[DFT (LDA)] Cd2HgF6 [Immm], -2% biaxial strain in the (100) plane (remark: doubtful): hole mass (harmonic mean over directions) = 4.171 m_e
[DFT (PBEsol)] Pb2ZrTiO6 [P4/mmm]: hole mass (harmonic mean over directions) = 0.434 m_e
[rev-vdW-DF2] Sn2PtS5Se [P3m1, #156]: hole mass (harmonic mean over directions) = 1.590 m_e
[r²SCAN+D4] InGa4AlAs6 [R3, #146]: hole mass (harmonic mean over directions) = 0.164 m_e
[GFN1-xTB (tight binding)] ordered W0.5Mo0.5S1.75Se0.25 [Pm, #6], (001) biaxial strain, ε = -2.4% (remark: doubtful: it relaxed to a cell whose proportions differ from the given one's by over 8%): hole mass (harmonic mean over directions) = 0.963 m_e, energy relative to the unstrained cell = 13.60 meV/atom, mean in-plane stress, positive in tension = -5.402 GPa
[DFT (r2SCAN)] KO3Cl [Pnma, #62] (remark: doubtful): hole mass (harmonic mean over directions) = 8.832 m_e
[DFT (PBEsol)] Zn2InGaO5 [P63/mmc, #194], biaxially strained by +3% in the (0001) plane, cell otherwise fixed (remark: doubtful): hole mass (harmonic mean over directions) = 2.971 m_e
[DFT (PBEsol)] Mg4Zn3O7 [R-3m], +2.25% uniaxial strain along [0001]: hole mass (harmonic mean over directions) = 1.096 m_e, energy relative to the unstrained cell = 4.068 meV/atom, uniaxial stress, positive in tension = 6.349 GPa
[LAK] AgInPCl [P3m1, #156]: hole mass (harmonic mean over directions) = 0.297 m_e
[DFT (PBE)] Na3HF2 [C2/m], +0.8% uniaxial strain along [100] (remark: doubtful): hole mass (harmonic mean over directions) = 3.164 m_e
[revPBE] ordered Cs0.5Na0.5F [R-3m, #166], (0001) biaxial strain, ε = +1.5% (remark: doubtful): hole mass (harmonic mean over directions) = 3.247 m_e
[DFT (PBE)] KLaTi2O6 [Amm2, #38], shear strain of +3.6% between the [001] and [100] directions (remark: doubtful): hole mass (harmonic mean over directions) = 1.293 m_e